DFT results

Within r2SCAN meta-GGA, Hf2Ag (I4/mmm) is found to have a lowest optical phonon at the zone centre (negative if imaginary) of 106.1 cm⁻¹.
copper aluminum ditelluride (P3m1) (at 4 GPa) was studied in DFT (PBEsol), where its lowest optical phonon at the zone centre (negative if imaginary) equals 21.85 cm⁻¹.
Within Stillinger-Weber (force field), Zn2SSe (P63mc) is found to have a lowest optical phonon at the zone centre (negative if imaginary) of 60.67 cm⁻¹.
Within r2SCAN meta-GGA, AuCl (P63mc) is found to have a lowest optical phonon at the zone centre (negative if imaginary) of -76.17 cm⁻¹.
Within DFT (PBEsol), MnFe2Si (Fm-3m) is found to have a lowest optical phonon at the zone centre (negative if imaginary) of 252.1 cm⁻¹.
Within MACE-MPA-0 (machine-learned potential), SrSn2As2 (R-3m) ((0001) biaxial strain, ε_∥ = +1.6%, ε_⊥ = 0) is found to have a lowest optical phonon at the zone centre (negative if imaginary) of 51.58 cm⁻¹.
Within DFT (PBE), inverse perovskite Ti3AlN (-1.5% uniaxial deformation along [110]) is found to have a lowest optical phonon at the zone centre (negative if imaginary) of 119.4 cm⁻¹.
Within SevenNet-0 (machine-learned potential), Ti2Ru4IrAl3 (P4mm) is found to have a lowest optical phonon at the zone centre (negative if imaginary) of 54.95 cm⁻¹.
aluminum hydride (R-3c) ((0001) biaxial strain, ε_∥ = -2.4%, ε_⊥ = 0) was studied in MACE-MPA-0 (machine-learned potential), where its lowest optical phonon at the zone centre (negative if imaginary) equals 329.9 cm⁻¹.
Within MACE-MPA-0 (machine-learned potential), GaAl4As4P (R3m) is found to have a lowest optical phonon at the zone centre (negative if imaginary) of 52.27 cm⁻¹.
Within DFT (PBE), CuInS2 (Pmn21) is found to have a lowest optical phonon at the zone centre (negative if imaginary) of 53.76 cm⁻¹.
Within DFT (PBE), titanium orthosilicate (Cmmm) is found to have a lowest optical phonon at the zone centre (negative if imaginary) of -31.02 cm⁻¹.